DFT results

NaTaO3 with the perovskite structure, (111) film at 0% biaxial strain, space group P21/c
functional: r2SCAN+rVV10
remark: not checked against measurements; functionals give different space groups
calculated energy gap: 3.27 eV

polar orthorhombic (Pca21) HfO2 with Mg on 6.25% of the cation sites and compensating vacancies on 3.12% of the O sites, (111) film at -2% biaxial strain, one quasi-random Hf30Mg2O62 cell
functional: LDA
remark: not checked against measurements
calculated energy gap (counting any defect levels): 3.85 eV

(Zn, Si) co-doped layered hexagonal AlN with 16.7% Zn and 16.7% Si on the cation sites, layers held flat, clamped to the wurtzite phase's (0001) plane at -3% biaxial strain, one quasi-random Al32Zn8Si8N48 cell
functional: PBEsol
remark: the same calculation in HSE06 missed its lab check
calculated energy gap (counting any defect levels): 2.02 eV

GaN (wurtzite), Li content 8.33% and Ti content 16.7% of cation sites, stress-free, one quasi-random Ga36Ti8Li4N48 cell
functional: HSE06 on r2SCAN+rVV10 geometries
remark: this method missed its lab check
calculated energy gap (counting any defect levels): 2.14 eV

polar orthorhombic (Pca21) Hf0.5Zr0.5O2 with Ba on 3.12% of the cation sites and Ta on 6.25% of the cation sites, stress-free, one quasi-random Zr15Hf14Ta2BaO64 cell, lowest unconstrained path found for polarization reversal in 32 formula units
functional: HSE06 on r2SCAN+rVV10 geometries
remark: the saddle is unconfirmed
calculated energy gap (at the transition state): 5.30 eV

O-deficient La-doped monoclinic Hf0.5Zr0.5O2 (P21/c), 6.25% of cations replaced by La, 1.56% of O sites vacant to balance the dopant and 3.12% more vacant and uncompensated, stress-free, one quasi-random Hf15Zr15La2O61 cell
functional: LDA
remark: not checked against measurements
calculated energy gap (counting any defect levels): 0.36 eV

bilayer of PtSSe (S-Pt-Se from the bottom) on SnS2 in AbC BaC stacking, sites lettered from the bottom, anions in capitals, strained to a common lattice
functional: HSE06 on r2SCAN+rVV10 geometries
remark: not checked against measurements
calculated energy gap: 1.66 eV

tetragonal HfO2:Y,P (P42/nmc, 6.25% Y and 6.25% P relative to all cations), stress-free, one quasi-random Hf28Y2P2O64 cell
functional: HSE06
remark: not checked against measurements; the tetragonal cell is distorted, and is tetragonal only on average
calculated energy gap (counting any defect levels): 6.17 eV